At the DFT (r2SCAN) level, Y4C7 (P2_1/c) shows a volume per atom of 14.5 Å³/atom.